Calculated properties

orthorhombic niobium iron phosphide (NbFeP) [Pnma] by DFT-PBEsol → formation energy -1.02 eV per atom
Mg2Ga [Pnma] by DFT-r2SCAN → formation energy -0.14 eV per atom [lab value: Mg2Ga (P-62c): formation enthalpy = -27.2 kJ/mol (derived from measured fusion and liquid mixing enthalpies, fusion and mixing calorimetry)]
MgO (magnesium oxide) by DFT-r2SCAN → formation energy -2.96 eV per atom [lab value: formation enthalpy = -143.84 kcal/mol, or -3.1188 eV/atom (fcc, 298 K)]
monoclinic PtI2 (platinum(II) iodide) [C2/m] by r²SCAN+D4 → formation energy -0.14 eV per atom [lab value: PtI2 (phase not stated): formation enthalpy = -17 kJ/mol (298.15 K)]
monoclinic ZrO(SO4) (zirconyl sulfate) [C2/c] by r²SCAN+D4 → formation energy -2.40 eV per atom
orthorhombic BaBr2 (barium bromide) [Pbcm] by r²SCAN+rVV10 → formation energy -2.51 eV per atom [lab value: BaBr2 (Pnma): formation enthalpy = -758 kJ/mol (298 K)]
tetragonal Ba-Hg-Tl compound BaHg2Tl6 [P4/mmm] by r²SCAN+rVV10 → formation energy -0.17 eV per atom
monoclinic zinc platinum oxide (Zn2Pt3O8) [C2/m] by DFT-r2SCAN → formation energy -0.90 eV per atom
orthorhombic LiLa2HO3 [Immm] by DFT-r2SCAN → formation energy -2.79 eV per atom
trigonal Hg3AsS4Cl [P31c] by r²SCAN+rVV10 → formation energy -0.28 eV per atom
tetragonal calcium yttrium nickel oxide (CaYNi2O4) [P4/mmm] by DFT-r2SCAN → formation energy -2.32 eV per atom
trigonal Ca2Ga2O2Se3 [P-3m1] by optB86b-vdW → formation energy -1.76 eV per atom